DFT results

SrRhN2 [P4/mmm] by r2SCAN → formation energy -0.32 eV/atom
Zr3Co2Ni2Sn3 [I-4m2] by PBEsol → formation energy -0.58 eV/atom
CaSc2Ni [Pmc21] by r2SCAN → formation energy -0.18 eV/atom
Sc4MoN4 [P4/nmm] by r2SCAN → formation energy -1.92 eV/atom